DFT results

crystal; symmetry; expt.; functional; remark; result
AlFeBi₂O₆; Pc, no. 7; -; r2SCAN+U; -; "largest atom-resolved magnetic moment 3.89 μB; μ0M 0.00 T; lowest energy among non-FM spin configurations, referenced to FM -165 meV per magnetic atom"
CoSiF₈; P-43m, no. 215; -; r2SCAN+U; the magnetic order is undecided; "largest atom-resolved magnetic moment 3.18 μB; μ0M 0.37 T; lowest energy among non-FM spin configurations, referenced to FM 0.0 meV per magnetic atom"
dirubidium manganese tetrachloride; I4/mmm, no. 139; ordered moment = 4.4 μB (tetragonal, for Mn, 4.2 K); r2SCAN+U+rVV10; -; "largest atom-resolved magnetic moment 4.44 μB; μ0M 0.00 T; lowest energy among non-FM spin configurations, referenced to FM -33.9 meV per magnetic atom"
KGd2Cl4F3; Cmmm; -; r2SCAN; the magnetic order is undecided; "largest atom-resolved magnetic moment 6.84 μB; μ0M 0.00 T; lowest energy among non-FM spin configurations, referenced to FM 0.0 meV per magnetic atom"
Ir₂V₂Ti₃Ge; P-4m2, no. 115; -; PBE; -; "largest atom-resolved magnetic moment 1.53 μB; μ0M 0.38 T; unsigned degree of spin polarisation at EF 83 %; lowest energy among non-FM spin configurations, referenced to FM 43 meV per magnetic atom"
Ni₈Te; I4/mmm, no. 139; -; r2SCAN+rVV10; -; "largest atom-resolved magnetic moment 0.64 μB; μ0M 0.45 T; unsigned degree of spin polarisation at EF 59 %; lowest energy among non-FM spin configurations, referenced to FM 20.6 meV per magnetic atom"
MnTeO₄; I4₁md, no. 109; -; r2SCAN+U; the magnetic order is undecided; "largest atom-resolved magnetic moment 3.86 μB; μ0M 0.76 T; unsigned degree of spin polarisation at EF 41 %; lowest energy among non-FM spin configurations, referenced to FM 4 meV per magnetic atom"
Co₂LiSe₂; Cmcm, no. 63; -; r2SCAN; -; "largest atom-resolved magnetic moment 1.95 μB; μ0M 0.00 T; unsigned degree of spin polarisation at EF 0.0 %; lowest energy among non-FM spin configurations, referenced to FM -34.1 meV per magnetic atom"